First-principles data

With PBEsol+DMFT, we obtain for Al₅CoHf in P4/mmm a calculated band gap of 0.00 eV. Calculations on zinc monoselenide in R3̄m with vdW-DF-cx yield a calculated band gap of 1.91 eV. When ZnSe (F-43m) is measured, the band gap is 2.69 eV (direct). With DFT-LDA, we obtain for GaCuSi₂O₆ in R3 a calculated band gap of 0.63 eV. Calculations on La₂SrBaN₂O₂ in R3m (ordered R3m structure with 10% unlike-atom pairs) with r2SCAN meta-GGA yield a calculated band gap of 0.42 eV.